First-principles data

rev-vdW-DF2 predicts that a freestanding sheet of ordered InTe₀.₂₅Se₀.₂₅S₀.₅ (space group Pm) (1 layer) has a hole mass (harmonic mean over directions) of 0.268 m_e. DFT-PBEsol predicts that PbSbAsO$_{6}$ (space group No. 149) has a hole mass (harmonic mean over directions) of 0.639 m_e, a shear modulus (Hill average) of 50.43 GPa, a Young's modulus (Hill average) of 131.6 GPa, a highest zone-centre vibration of the computed cell of 671.5 cm⁻¹, an energy of mixing from PbSb2O6 and PbAs2O6 in the P-31m structure of 13.17 meV/atom and a Poisson's ratio (Hill average) of 0.304. r2SCAN+D3(BJ) gives a sheet of rhombohedral SbI3 (space group R-3) (2 layers) (remark: doubtful) a hole mass (harmonic mean over directions) of 2.471 m_e. DFT (LDA) gives a 2D sheet of W$_{2}$S$_{3}$Se (space group No. 10) (1-layer slab) a hole mass (harmonic mean over directions) of 0.442 m_e.